Formula	Space group	Theory	Computed energy gap [eV]
LaAuGe2	R-3m, No. 166	HSE12s	0.0